Crystal, System, Theory, Remark, Impurity segregation energy with respect to a substitutional lattice site in bulk CuAl2 (negative if bound) [eV]
P substituting for Cu at the (211) twin boundary in θ-CuAl2, "substituting on the most open Cu site, one solute atom per 0.74 nm²", r2SCAN, not checked against measurements, 0.00